Simulation summary

compound & space group & functional & result \\
\hline
Cd2F9Fr3Na & #164 & r²SCAN & average Bader volume per Fr atom 34.7 Å^3; average Bader volume per Na atom 8.5 Å^3; average Bader volume per Cd atom 13.4 Å^3; average Bader volume per F atom 15.1 Å^3 \\
CrNbP & #62 & r²SCAN & average Bader volume per Nb atom 13.8 Å^3; average Bader volume per Cr atom 10.5 Å^3; average Bader volume per P atom 16.6 Å^3 \\